Crystal	Symmetry	Case	Method	Remark	Result
rock-salt InN	Fm-3m	neutral O interstitial, 32-atom cell, N-rich	MACE-MPA-0 (machine-learned potential)	-	formation energy E_f 0.4 eV
HfO4Sr2	Pbam	(0 1 0)-oriented surface, thickness t = 10.3 Å	PBE0@PBE	-	calculated band gap E_g 5.1 eV
Cd2AuAg	Fm-3m	-	RPBE	-	DOS within ~0.4 eV of E_F 0.264 states/eV per atom
AlCu	R-3m	-	PBE	-	cell length a 2.787 Å; c lattice constant 12.34 Å
potassium tetraselenoantimonate (K3SbSe4)	R3c	P(Se) (4-fold site), 1 out of 16	PBEsol	-	substitution energy E_sub 2.4 eV
ordered In0.4Al0.6Sb0.2As0.8	P1	Sb(Al)^× (site 1 of 3), 30 atoms/cell	HSE06@PBE	doubtful	calculated E_LUMO − E_HOMO 0.650 eV
Na3BiO4	I-42m	(100) surface, 10.5 Å film	r²SCAN	-	CBM depth below vacuum 4.8 eV
GeSi2N4	Cc	neutral Si vacancy (site 1 of 2), 28-atom cell	r²SCAN	-	total spin magnetic moment of the cell 4 Bohr magnetons; maximum local spin moment 0.528 Bohr magnetons
ordered Sn0.5Si4.5C	Cm	-	PBEsol	-	formation energy per atom 0.3 eV atom⁻¹
MoNbSe3Te	P3m1	V(Mo)^×, 24 atoms/cell	LDA	-	DOS within ~0.4 eV of E_F 0.836 states/eV per atom
TaN	P-6m2	neutral N vacancy, under -2.4% of biaxial strain in the (0001) plane, 36-atom cell, N-rich	r²SCAN	-	formation energy E_f 5.1 eV
titanium disulfide (TiS2)	P-3m1	two-dimensional (2D) nanosheet, 2-layer	PBE+D3(BJ)	doubtful	DOS within ~0.2 eV of E_F 0.135 states/eV per atom
ordered Si0.5Sn0.5	P63/mmc	(0001)-oriented surface, film thickness: 20.7 Å, termination: H	TPSS	-	ionization potential (IP) 4.6 eV
Al3PAs2	Cc	(010) surface, 6.0 Å film	PBEsol	-	surface formation energy 0.9 J/m^2
rock-salt ZrN	Fm-3m	(110) surface, 9.6 Å film	LDA	-	surface formation energy 3.0 J/m^2
C3NTi2Zr2	R3m	-	PET-OMat-S (machine-learned potential)	-	Voigt–Reuss–Hill shear modulus 162.3 GPa; Hill-averaged Young's modulus 393.6 GPa; stiffness matrix element C11 444.3 GPa; stiffness matrix element C12 120.4 GPa; stiffness matrix element C13 123.0 GPa; stiffness matrix element C33 431.6 GPa